formula & space group & case & functional & work function [eV] \\
\hline
CsRu2As2 & I4/mmm & (1 0 1) surface plane, 11.6 Å thick & hybrid DFT (HSE06) & 3.93 \\
Zr2CoGa & P21/m & (100) surface, 10.2 Å film & hybrid DFT (HSE06) & 3.77 \\
IrIn & C2/m & (1 0 0) surface plane, 12.0 Å thick & DFT (r2SCAN) & 4.14 \\
Zr4WZn3 & P4/mmm & (110) surface, 9.5 Å film & hybrid DFT (HSE06) & 4.24 \\
Zr3FeCu & C2/m & (1 0 0) surface plane, 15.7 Å thick & DFT (r2SCAN) & 2.83 \\
Cu3In2 & P-3m1 & (0001) surface plane, 16.1 Å thick & r²SCAN+rVV10 & 4.26 \\
ZrAgAl & P63/mmc & (11-20) surface plane, 9.1 Å thick & DFT (r2SCAN) & 4.35 \\
MnGeS4 & C2/m & nanosheet, thickness of 2 layers & DFT-LDA & 6.43 \\
SrCo4Ge6 & - & film, in (001) orientation,, roughly 8 angstroms thick, using the ordered phase's crystallographic axes, outermost germanium atoms replaced by tin & DFT (PBEsol) & 4.62 \\
AuCrTe2 & R-3m & (10-10) surface, 4.6 Å film & hybrid DFT (HSE06) & 4.86 \\
Hf2TiCrN4 & I-4m2 & (1 0 0) surface plane, 8.8 Å thick & r²SCAN+rVV10 & 2.63 \\
Zr5NiZn4 & P4/mmm & (1 0 1) surface plane, 9.6 Å thick & hybrid DFT (HSE06) & 3.86 \\
MoIr5Al4 & P4/mmm & (101) surface, 11.4 Å film & r²SCAN+D3(BJ)+SOC & 4.00 \\
HfZrPd4In2 & P-6m2 & (11-20) surface, 11.2 Å film & r²SCAN+D3(BJ)+SOC & 4.37 \\
Sr6MgAg & I4/mmm & (1 0 0) surface plane, 8.6 Å thick & BLYP & 1.01 \\
BaCaNi4Ge2 & P-6m2 & (11-20) surface plane, 4.1 Å thick & DFT (r2SCAN) & 3.29 \\